At the r2SCAN+rVV10 level, atomic hydrogen adsorbed on the clean (110) facet of Cu (coverage of 0.93 × 10¹⁴ cm⁻²) shows a surface deformation energy of 0.04 eV, an interaction energy between the distorted adsorbate and distorted surface of -2.69 eV, a non-local dispersion part of the adsorption energy of -0.03 eV, a change in zero-point vibrational energy on adsorption of 0.17 eV and a highest harmonic wavenumber of the adsorbate of 1286 cm⁻¹.
At the r2SCAN+rVV10 level, H2 on alpha-cristobalite SiO2(101) bearing 4.9 surface Si-CH3 groups per nm² (undissociated, 0.61 molecules/nm²) shows a surface deformation energy of 0.00 eV, an E(adsorbate in adsorbed geometry) − E(relaxed free adsorbate) of 0.00 eV, an interaction energy between the distorted adsorbate and distorted surface of -0.05 eV, a non-local dispersion part of the adsorption energy of -0.03 eV, a change in zero-point vibrational energy on adsorption of 0.05 eV and a highest harmonic wavenumber of the adsorbate of 4389 cm⁻¹.
According to r2SCAN+rVV10, HF adsorbed on Ge(110), with one H on each top Ge atom (coverage 0.74 per nm², intact) has a surface deformation energy of 0.01 eV, an E(adsorbate in adsorbed geometry) − E(relaxed free adsorbate) of 0.01 eV, an interaction energy between the distorted adsorbate and distorted surface of -0.18 eV, a non-local dispersion part of the adsorption energy of -0.05 eV, a change in zero-point vibrational energy on adsorption of 0.04 eV and a highest harmonic wavenumber of the adsorbate of 3819 cm⁻¹.
At the r2SCAN+rVV10 level, benzene adsorbed on bare Ir(111) (undissociated, 0.98 molecules/nm²) shows a surface deformation energy of 0.43 eV, an E(adsorbate in adsorbed geometry) − E(relaxed free adsorbate) of 1.87 eV, an interaction energy between the distorted adsorbate and distorted surface of -4.71 eV and a non-local dispersion part of the adsorption energy of -0.76 eV.